| Formula | Space group | Case | Theory | Remark | Result |
|---|---|---|---|---|---|
| LaAg2Pt3 | Cmmm | - | r²SCAN | - | electron-phonon mass enhancement parameter λ 0.307; average distance an electron travels between collisions at 300 K 10.57 nm |
| LuRu | Pm-3m | - | PBEsol | - | electron-phonon mass enhancement parameter λ 0.424; average distance an electron travels between collisions at 300 K 9.118 nm |
| HfIrCuAl | F-43m | - | r²SCAN | - | electron-phonon mass enhancement parameter λ 0.924; average distance an electron travels between collisions at 300 K 2.319 nm |
| CaZn2Ge2 | C2/m | - | r²SCAN | doubtful | electron-phonon mass enhancement parameter λ 0.178; average distance an electron travels between collisions at 300 K 15.34 nm |
| TaZrSi | Fmmm | - | r²SCAN | - | electron-phonon mass enhancement parameter λ 0.364; average distance an electron travels between collisions at 300 K 5.837 nm |
| CuAl3 | C2/c | - | PBEsol | - | electron-phonon mass enhancement parameter λ 0.405; average distance an electron travels between collisions at 300 K 13.51 nm |
| V3Ru | Cmcm | - | r²SCAN | - | electron-phonon mass enhancement parameter λ 0.249; average distance an electron travels between collisions at 300 K 11.51 nm |
| Ti2Ru6B | Fm-3m | - | r²SCAN | - | electron-phonon mass enhancement parameter λ 1.452; average distance an electron travels between collisions at 300 K 1.976 nm |
| AuSb | Cmcm | - | r²SCAN | - | electron-phonon mass enhancement parameter λ 0.474; average distance an electron travels between collisions at 300 K 9.792 nm |
| B2 LuZn | - | - | PBEsol | - | electron-phonon mass enhancement parameter λ 0.443; average distance an electron travels between collisions at 300 K 3.933 nm |
| ZrVW4 | F-43m | on the lattice of ZrNbW4 | r²SCAN | - | electron-phonon mass enhancement parameter λ 0.372; average distance an electron travels between collisions at 300 K 7.927 nm |
| TiTaWPt | F-43m | - | r²SCAN | - | electron-phonon mass enhancement parameter λ 0.607; average distance an electron travels between collisions at 300 K 3.123 nm |
| TaZrTi2N4 | Pmm2 | - | r²SCAN | - | electron-phonon mass enhancement parameter λ 0.579; average distance an electron travels between collisions at 300 K 4.201 nm |
| Sc6Sn2C | Fm-3m | on the lattice of Sc6Sn2O | r²SCAN | - | electron-phonon mass enhancement parameter λ 0.395; average distance an electron travels between collisions at 300 K 3.198 nm |
| Ta3W4Ru | Pmm2 | - | r²SCAN | - | electron-phonon mass enhancement parameter λ 0.620; average distance an electron travels between collisions at 300 K 3.099 nm |
| Hf2Ge | I4/mcm | +3% uniaxial strain along [100] | r²SCAN | - | electron-phonon mass enhancement parameter λ 0.324; average distance an electron travels between collisions at 300 K 9.434 nm |
| TaNbWSi6 | P2 | - | r²SCAN | - | electron-phonon mass enhancement parameter λ 0.315; average distance an electron travels between collisions at 300 K 8.102 nm |
| Zr2MgIn | Cmmm | - | r²SCAN | - | electron-phonon mass enhancement parameter λ 0.287; average distance an electron travels between collisions at 300 K 7.432 nm |
| YAuAgMg | F-43m | - | PBEsol | doubtful: two programs disagree under PBEsol | electron-phonon mass enhancement parameter λ 0.573 |
| VWCN | P3m1 | +1.6% uniaxial strain along [11-20] | PBEsol | doubtful | electron-phonon mass enhancement parameter λ 0.119; average distance an electron travels between collisions at 300 K 15.65 nm |
| AuZn | P213 | - | PBEsol | - | electron-phonon mass enhancement parameter λ 0.416; average distance an electron travels between collisions at 300 K 10.27 nm |
| Sc4As3Se | Pm-3m | - | r²SCAN | - | electron-phonon mass enhancement parameter λ 0.180; average distance an electron travels between collisions at 300 K 13.61 nm |
| half-Heusler ScPtSn | - | - | r²SCAN | - | electron-phonon mass enhancement parameter λ 0.436; average distance an electron travels between collisions at 300 K 4.811 nm |
| Ti2CN | Pmmn | - | PBEsol | - | electron-phonon mass enhancement parameter λ 0.384; average distance an electron travels between collisions at 300 K 8.163 nm |
| Sc2IrAg | Fm-3m | on the lattice of Sc2IrCu | PBEsol | - | electron-phonon mass enhancement parameter λ 0.253; average distance an electron travels between collisions at 300 K 11.61 nm |
| YTiB4 | Pmmm | 1 + 1 superlattice | r²SCAN | - | electron-phonon mass enhancement parameter λ 0.328; average distance an electron travels between collisions at 300 K 11.00 nm |
| Zr2VN3 | Amm2 | - | r²SCAN | - | electron-phonon mass enhancement parameter λ 0.777; average distance an electron travels between collisions at 300 K 2.518 nm |
| Cd2Y | Fd-3m | - | r²SCAN | - | electron-phonon mass enhancement parameter λ 0.535; average distance an electron travels between collisions at 300 K 3.739 nm |
| Y3Ir2Cu | P4/mmm | - | r²SCAN | doubtful | electron-phonon mass enhancement parameter λ 0.280 |
| B2 ruthenium monoaluminide | Pm-3m | -1% biaxial strain in the (110) plane | PBEsol | - | electron-phonon mass enhancement parameter λ 0.353; average distance an electron travels between collisions at 300 K 9.284 nm |
| Li2In | Cmcm | - | PBEsol | - | electron-phonon mass enhancement parameter λ 0.403; average distance an electron travels between collisions at 300 K 10.33 nm |
| Zr4Mo | C2/m | on the lattice of Ta4Mo | r²SCAN | - | electron-phonon mass enhancement parameter λ 1.508; average distance an electron travels between collisions at 300 K 1.712 nm |